Computed values

When AgNiCoSb4 (space group C2/m) is calculated with DFT (LDA) (remark: doubtful: it includes the strain energy of another functional's geometry), the energy of mixing ΔE_mix (reference states: Co2AgSb4 and Ni2AgSb4, both in space group R-3m) is 11.13 meV atom⁻¹.